Computed values

formula	case	method	remark	mean bond length ⟨r⟩ of the stretching bonds [angstrom]
bare Si(001) slab with the (2×1) reconstruction	band of the P-H stretch of PH2 bonded to Si (2 modes per cell) at the reacting site after the step PH3(g) → PH2* + H* (at the two atoms of one dimer (bare Si and bare Si)), cell covering 2.4 square nanometres	rev-vdW-DF2	the product may have lower forms	1.439
α-cristobalite SiO2(101) with 4.9 single silanols per nm²	band of the Mo-O stretch of OH bonded to Mo (one mode per cell) at the reacting site after the step O-MoCl4* + H2O + H2O → O-MoCl3(OH)* + HCl + H2O (earlier: MoCl5 binds at O-H and loses Cl as HCl), 1.6 nm² cell	PBEsol	the product may have lower forms	1.870